We ran RPBE//r2SCAN+rVV10 on the reaction Si-H* + Hf(NEtMe)4 → Si-Hf(NEtMe)3* + HNEtMe (ligand exchange on a hydrogen-ended surface) on Si(111) with one H atom bonded to every first-layer Si atom (1.15 nm² surface cell) (remark: not checked against measurements) and found that its overall energy barrier including desorption (largest rise from any state to a later one) is 1.71 eV.
When the etch step *MoBr3 + *Br → MoBr4(g) (the Mo is an adatom, and takes Br from the terrace) on Mo(110) with its terrace covered by 3.6 Br per nm² (1.12 nm² surface cell) is calculated with rev-vdW-DF2//r2SCAN+rVV10 (remark: not checked against measurements; the open-shell product is less sure), the overall barrier including desorption (largest rise from any state to a later one) is 6.37 eV.